Computed values

[r2SCAN+rVV10] monoclinic InTh₅Te₄ in P2/m: calculated VBM–CBM gap = 0.00 eV
[HSE] trigonal LiNiAlBr₆ in P312: calculated VBM–CBM gap = 3.59 eV
[GW (G0W0 from r2SCAN)] zircon-type TaBO₄, start: r²SCAN: calculated VBM–CBM gap = 5.62 eV
[HSE] orthorhombic Tl₂TiO₃ in Pnma: calculated VBM–CBM gap = 2.83 eV
[HSE] rhombohedral LaCoO₃: calculated VBM–CBM gap = 2.66 eV; vs measured: band gap = 0.5 eV (perovskite, low-spin state, t2g to eg gap)
[r2SCAN+rVV10] triclinic K₃NbTeS₃ in P1: calculated VBM–CBM gap = 2.01 eV
[r2SCAN+U] triclinic LaBi₈Fe₇(BO₃)₁₆ in P1̄: calculated VBM–CBM gap = 2.18 eV
[HSE] hexagonal Al₂SiB₂ in P6₃cm: calculated VBM–CBM gap = 0.46 eV
[HSE] tetragonal Rb₂MgSnS₄ in I4̄2m: calculated VBM–CBM gap = 3.60 eV
[HSE] cubic Na₃LiF₄ in Pm3̄m: calculated VBM–CBM gap = 8.99 eV
[r²SCAN] rhombohedral NbReO₆ in R3: calculated VBM–CBM gap = 2.13 eV
[r²SCAN] cubic Sc₄P₃ in I4̄3d: calculated VBM–CBM gap = 0.00 eV
[r2SCANh] triclinic CsCa₇W₈O₃₁F in P1: calculated VBM–CBM gap = 5.03 eV
[HSE] Chevrel-phase ThMo₆S₈: calculated VBM–CBM gap = 1.40 eV
[HSE] Zn2Al2Se5 in P21: calculated VBM–CBM gap = 2.94 eV
[HSE] orthorhombic HoAlO₃ in Pnma (remark: 4f levels left out): calculated VBM–CBM gap = 7.64 eV
[HSE] GdBi11Ge12Te36 in P321: calculated VBM–CBM gap = 0.92 eV
[HSE] monoclinic OsSbS in P2₁/c: calculated VBM–CBM gap = 1.93 eV; vs measured: band gap = 1.2 eV (thermal gap, from data above 700 K, resistivity vs temperature)
[HSE] Be2Ge2AsP3 in C2: calculated VBM–CBM gap = 1.48 eV
[HSE] orthorhombic AgCuWTe₄ in I222: calculated VBM–CBM gap = 1.03 eV
[HSE] Al2Ge5O13 in P-1: calculated VBM–CBM gap = 4.52 eV
[HSE] hexagonal ErCuO₂ in P6₃/mmc (remark: 4f levels left out): calculated VBM–CBM gap = 3.98 eV
[G0W0 with spin-orbit coupling] hexagonal Zn₂ScGaO₅ in P6₃/mmc: calculated VBM–CBM gap = 4.38 eV
[r²SCAN] Fe4GeAs3Te4 in P1: calculated VBM–CBM gap = 0.00 eV
[HSE] hexagonal KCdP in P6₃/mmc: calculated VBM–CBM gap = 1.04 eV
[HSE] V2O5 in P4/n: calculated VBM–CBM gap = 2.40 eV; vs measured: V2O5 (Pmmn): band gap = 2.34 eV
[r2SCAN+rVV10] monoclinic Cs₂HgSiTe₄ in C2: calculated VBM–CBM gap = 1.51 eV
[HSE06+D3] orthorhombic Hg₂CdSeS₂ in Cmc2₁: calculated VBM–CBM gap = 0.88 eV
[r2SCAN+rVV10] tetragonal Sc₂O₂Te in I4/mmm: calculated VBM–CBM gap = 0.34 eV
[HSEsol] triclinic Cu₂Ga₂W₃MoO₁₆ in P1: calculated VBM–CBM gap = 1.76 eV
[HSE] rhombohedral KSc(CO₃)₂ in R3̄c: calculated VBM–CBM gap = 5.81 eV
[HSE] Rb9Ca5GaBr10F10 in I4: calculated VBM–CBM gap = 4.94 eV